PET-MAD-S 1.6 (machine-learned potential) predicts that the (112̄0) surface of MgPbSSe (R3m) (4.0 Å film) has a surface energy of 0.27 J/m2.
WC predicts that the (110) surface of MoTi intermetallic (Pm3̄m) (8.8 Å film) has a work function of 4.21 eV.